| Formula | Symmetry | Case | Method | Result |
|---|---|---|---|---|
| orthorhombic Hf₃Sc₃Rh₄In₆ | Amm2 | - | revTPSS | density of states N(E) averaged over approximately E_F ± 0.4 eV 0.560 states/eV per atom |
| orthorhombic IrIn₂BiO₈ | Cmmm | under biaxial strain of +1.6% in the (001) plane, other dimensions fixed | HSE | magnetic moment per atom 0.17 Bohr magnetons per atom |
| rhombohedral MgZn₄SSe₄ | R3m | biaxial ε_∥ = -1.5%, (101̄0) plane | r²SCAN | hole effective mass (harmonic mean over directions) 0.392 m0; E_strain 3.878 meV/atom; average in-plane normal stress (+ tensile, − compressive) -1.744 GPa |
| monoclinic RhZn₂Ga | P2₁/m | biaxial ε_∥ = -1%, (001) plane | PET-MAD-S 1.6 (machine-learned potential) | mean atomic volume 13.8 Å^3/atom |
| tetragonal BaScGeF | P4/nmm | - | GGA-PBEsol | formation enthalpy -1.87 eV per atom |
| trigonal WV₃S₂Se₆ | P3m1 | - | LDA | density of states N(E) averaged over approximately E_F ± 0.4 eV 0.577 states/eV per atom; near-E_F spin polarization -4.71 %; maximum site-projected spin moment 0.471 μB |
| Fe14MnCo | I4/mmm | - | GGA-PBEsol | D_calc 8.556 g cm⁻³; mean nearest-neighbour (NN) spacing 2.413 Å; a-axis lattice constant 5.580 Å; c-axis length 11.17 Å; mean distance between the manganese site and the 8 closest atoms 2.411 Å |
| tetragonal LuAlH₄F₂ | I4/mmm | - | HSE12s | calculated band-gap energy 4.01 eV |
| cubic perovskite SrWO₃ | - | - | SevenNet-0 (machine-learned potential) | mean atomic volume 13.8 Å^3/atom |
| orthorhombic BaSrMg₅Ag₅ | Pmmm | - | r²SCAN | calculated band-gap energy 0.00 eV |
| C18H4I4N4S4 | P-1 | at 2 GPa | r2SCAN+D3(BJ) | mean atomic volume 14.2 Å^3/atom |
| trigonal Bi₂Sb₄SeTe₈ | P3m1 | - | AK13 | hole effective mass (harmonic mean over directions) 0.196 m0 |
| trigonal Zr₂TiWS₈ | P3̄m1 | - | r2SCAN+D3(BJ) | formation enthalpy -1.43 eV per atom |
| tetragonal ScZr₄TiPb₄ | P4/m | - | r²SCAN | elastic modulus C33 144.8 GPa; elastic modulus C44 67.31 GPa; VRH Poisson's ratio 0.276; longitudinal sound speed in the polycrystalline material 4.278 km/s; polycrystalline transverse sound velocity 2.381 km/s; Debye temperature from elastic constants 275.5 K |
| tetragonal CoRuAl | I4mm | - | AM05+SOC | magnetic moment per atom 0.68 Bohr magnetons per atom |
| tetragonal Fe₂AlSe₂ | I4/mmm | - | GGA-PBEsol | mean atomic volume 17.1 Å^3/atom |